formula; system; functional; remark; Marcus barrier for electron capture in charge state +1 [eV]
c-Si; arsenic–vacancy pair (E center) (AsSi–VSi), total magnetic moment 0 μB for q = +1 and 1 μB for q = 0; DD-r2SCAN; "the carrier moves to other atoms on the way, and a lower barrier may exist; such barriers missed their lab check, and real ones can be far lower"; 1.29